First-principles data

CuInF4 [C2/m] (-0.8% biaxial strain in the (001) plane) was studied in PBE+D3(BJ), where its volume equals 14.3 Å³/atom.
WMoSe2Te2 [P-6m2] (+0.5% biaxial strain in the (0001) plane) was studied in DFT (LDA) (remark: doubtful), where its hole effective mass (harmonic mean over directions) equals 0.975 m₀.
Within DFT (LDA), antiperovskite Co<sub>3</sub>SnC (biaxially strained by -1.2% in the (001) plane) is found to have a computed bandgap energy of 0.00 eV.
Within SevenNet-l3i5 (machine-learned potential), MgO [Pm-3n] is found to have a total energy with respect to the NaCl-type structure of 129.8 meV/atom.